Formula & Symmetry & Functional & Result \\
\hline
H₄₆N₂O₂Si₂₀Zn₂ & P-1, No. 2 & DD-PBE0 & calculated band gap 5.45 eV \\
yttrium scandate & Pmn2₁, No. 31 & r²SCAN & electron effective mass 0.73 m0 \\